the gas-phase reaction Ga(nPr)Cl2 → GaHCl2 + propene
functional: transition-state theory on PBE0-D3(BJ)
remark: not checked against measurements
log10 of the high-pressure-limit unimolecular rate constant k∞ in s⁻¹ at 200 °C: -6.9
log10 of the high-pressure-limit unimolecular rate constant k∞ in s⁻¹ at 300 °C: -3.4
log10 of the high-pressure-limit unimolecular rate constant k∞ in s⁻¹ at 400 °C: -1.0